Calculated properties

compound & symmetry & system & functional & result & experimental value \\
\hline
Al$_{2}$Cr$_{2}$Te$_{5}$ (aluminum chromium telluride) & P6$_{3}$/mmc, no. 194 & - & r2SCAN+rVV10 & density 5.15 g/cm³; energy above competing phases 46 meV/atom; cohesive energy 3.49 eV/atom; states at Fermi level 0.36 per eV per atom & - \\
Zr$_{28}$Ti$_{8}$In$_{8}$Pb$_{5}$SnC$_{20}$Bi$_{6}$Te & Cm, no. 8 & - & DFT (PBEsol) & density 7.72 g/cm³; energy above competing phases 56 meV/atom; states at Fermi level 0.28 per eV per atom & - \\
Nb$_{2}$Rh$_{9}$Te$_{2}$ (niobium rhodium telluride) & I4mm, no. 107 & - & r2SCAN meta-GGA & density 10.56 g/cm³; cohesive energy 5.58 eV/atom; states at Fermi level 0.664 per eV per atom & - \\
Bi$_{5}$Te$_{6}$ (bismuth telluride) & Cm, no. 8 & no spin & r2SCAN+rVV10 & density 6.78 g/cm³; cohesive energy 2.69 eV/atom & - \\
intermetallic HoCoSn & Pnma, no. 62 & - & r2SCAN meta-GGA & density 9.20 g/cm³; energy above competing phases 39 meV/atom; states at Fermi level 0.52 per eV per atom & - \\
Sc2Ni9Ir & P-6m2 & - & r2SCAN meta-GGA & density 8.65 g/cm³; energy above competing phases 60 meV/atom; cohesive energy 5.02 eV/atom; states at Fermi level 0.86 per eV per atom & - \\
Rb$_{2}$Ir$_{3}$Ge$_{2}$As & Cmcm, no. 63 & - & r2SCAN meta-GGA & density 8.38 g/cm³; energy above competing phases 52 meV/atom; cohesive energy 4.56 eV/atom; states at Fermi level 0.17 per eV per atom & - \\
MgB$_{7}$ (magnesium boride) & Imma, no. 74 & - & r2SCAN+rVV10 & density 2.64 g/cm³; energy above competing phases -32 meV/atom; cohesive energy 5.90 eV/atom & density = 2.59 g/cm³ (MgAlB14 type, powder) \\